Calculated properties

Calculations on the (010) surface of W3MoSi8 (space group Immm) (11.8 Å film) with GGA-PBE yield a density of states within about 0.2 eV of the Fermi level of 0.458 states/eV per atom. Calculations on the (11-20) surface of NaInS2 (space group R-3m) (5.7 Å film) with GGA-PBEsol yield a surface energy of 0.6 J/m².